DFT results

rVV10 run on BiSbSe3 (space group Pmn2_1, No. 31), neutral vacancy on the Se sublattice (site 3 of 6), 40-atom cell, from the pure elements finished: E_f = 1.53 eV
AM05 run on ordered Sn0.5Si3Ge2.5C (space group P1, No. 1), neutral vacancy on the C sublattice (next to 3 Si and 1 Sn), 28-atom cell, from the pure elements (remark: doubtful: it includes the strain energy of another functional's geometry) finished: E_f = -0.71 eV